Calculated properties

Calculations on Zr7SnNb2C4N6 in P1 (dopants close together) with HSE yield a density of states within about 0.4 eV of the Fermi level of 0.213 states/eV per atom. Calculations on a (100) film of HfPd2Au6 (about 12 Å thick (on the ordered crystal's own axes)) with WC yield a work function of 4.66 eV. With PBEsol+DMFT, we obtain for an arsenic-on-germanium substitution in CoGaGe in Pnma (25% As doping) a largest lasting moment of a d shell in the paramagnet of 0.136 μB and a largest instantaneous moment of a d shell of 1.365 μB. With r²SCAN, we obtain for a neutral Cu interstitial in Ba3WO5Cl2 in P21/m (44-atom cell) a computed widest gap near the Fermi level of 3.256 eV and a computed gap between filled and empty levels of 0.460 eV. With WC, we obtain for CaTi2In2Ga2 in Imm2 a density of states within about 0.4 eV of the Fermi level of 0.818 states/eV per atom. With HSE, we obtain for In5Sn2Bi4 in P2/m a computed band gap of 0.00 eV. Calculations on a (100)-oriented CaRh2Ge2 surface in I4/mmm (slab thickness = 4.1 Å) with PBEsol+DMFT yield a largest lasting moment of a d shell in the paramagnet of 0.057 μB, a largest instantaneous moment of a d shell of 1.123 μB and a mass enhancement of the quasiparticles of 1.078. With SCAN, we obtain for a neutral As-on-Sb antisite in Ga3As2Sb in P-4m2 (24-atom cell) a computed gap between filled and empty levels of 0.087 eV. With vdW-DF3-opt2, we obtain for Cl substituting for S in Sc6Te3SeS2 in C2/m (25% Cl) a density of states within about 0.4 eV of the Fermi level of 0.499 states/eV per atom. With HSE, we obtain for Rb2ThAg2Se4 in C2/m (remark: doubtful: it includes the strain energy of another functional's geometry) a formation energy of -1.28 eV/atom. Calculations on a neutral cobalt monovacancy (next to 8 Co) in Fe3Co5 in R-3m (Fe-rich case, periodic cell with 32 atoms) with PET-OMat-S (machine-learned potential) yield a formation energy of 1.34 eV. Calculations on a (100)-oriented ordered Hg0.6Zn0.4Te surface in C2 (slab thickness = 15.0 Å) with vdW-DF3-opt2 (remark: doubtful: it includes the strain energy of another functional's geometry) yield a surface energy of 0.49 J/m2.